Computed values

When trigonal GePt2S6 [P-31m] is calculated with HSE06+D3, the formation energy from the elements is -0.44 eV atom⁻¹.
When hexagonal N4Si2W [P-6m2] is calculated with DFT-r2SCAN, the formation energy from the elements is -1.10 eV atom⁻¹.
When hexagonal Al6LaNi3 [P6/mmm] (NM calculation) is calculated with DFT-r2SCAN, the formation energy from the elements is -0.41 eV atom⁻¹.
When BaLaZnOsO6 [R3] is calculated with DFT-r2SCAN, the formation energy from the elements is -2.35 eV atom⁻¹.
We ran DFT-PBE on hexagonal KBr (potassium bromide) [P6_3/mmc] and found that its formation energy from the elements is -1.74 eV atom⁻¹. As measured, KBr (NaCl type, Fm-3m) has a formation enthalpy of -93.7 kcal/mol (298 K).
When orthorhombic AlPt2Sc [Pnma] is calculated with DFT-r2SCAN, the formation energy from the elements is -1.17 eV atom⁻¹.
When LiV2O5 [Cm] is calculated with r2SCAN+U, the formation energy from the elements is -2.39 eV atom⁻¹.
When rhombohedral Br8K2Mn3 [R-3m] is calculated with r2SCAN+U+rVV10, the formation energy from the elements is -1.47 eV atom⁻¹.